First-principles data

[MACE-MPA-0 (machine-learned potential)] InCuCl4 in R-3m: elastic constant C11 = 22.22 GPa, elastic constant C12 = 23.58 GPa, elastic constant C13 = 9.47 GPa, elastic constant C33 = 26.09 GPa, elastic constant C44 = 9.43 GPa
[PET-MAD-S 1.6 (machine-learned potential)] Rb4Cd2CS2 in P4/mmm: elastic constant C11 = 32.42 GPa, elastic constant C12 = 12.47 GPa, elastic constant C13 = 10.42 GPa, elastic constant C33 = 36.58 GPa, elastic constant C44 = 3.01 GPa